compound & symmetry & case & method & remark & net spin moment [Bohr magnetons per atom] \\
\hline
Sr₂MnNbO₆ & I4/m & - & SOGGA & doubtful: it relaxed to a cell whose proportions differ from the given one's by over 8% & 0.20 \\
CrPtPdNi & P2/m & - & r2SCAN+rVV10 & not the ground state & 1.11 \\
Mg3HfTi2Ag6 & Cmmm & +2% uniaxial strain along [100], other dimensions held & HISS & - & 0.29 \\
MoMn₃Te₄ & P4̄3m & - & PBEsol & doubtful & 1.20 \\
Y₅Rh₂O₁₂ & C2/m & at 4 gigapascals & r²SCAN & - & 0.16 \\
CsCr5Se8 & C2/m & at 0.5 GPa & OFR2 & - & 1.07 \\
FeBr3 & R-3 & - & r2SCAN+SOC & not the ground state & 1.25 \\
iron orthovanadate-IV & - & - & BLYP & - & 0.83 \\
CoPdNi₃ & Imm2 & uniaxial strain ∥ [001]: +2.4% & r2SCAN-L & - & 0.82 \\
HfFe2In & P4/mmm & - & MS0 & - & 0.89 \\
TiInF₆ & R3̄ & - & LDA & doubtful: it relaxed to a cell whose proportions differ from the given one's by over 8% & 0.00 \\
VSn₂PtTe₈ & P3̄m1 & - & LDA & - & 0.13 \\
Co3Ni & P63/mmc & -2.4% uniaxial strain along [1-100], other dimensions held & r²SCAN & - & 1.48 \\
TiMnO3 & R3c & -1.6% biaxial strain in the (0001) plane & PBEsol & - & 0.00 \\
Ta3Ni & Pm-3n & on the lattice of Ta3Pd & WC & - & 0.00 \\
Cr₃Si (trichromium silicide) & Fm3̄m & - & PBEsol & - & 0.20 \\